Simulation summary

Task: estimate the r2SCAN result for Sn₃PbHgSe₅ in Cm (remark: doubtful: the cell and its end members may not have kept one structure).
Answer: E_mix (ref. Sn₄HgSe₅ and Pb₄HgSe₅, both C2/m) -2.074 meV atom⁻¹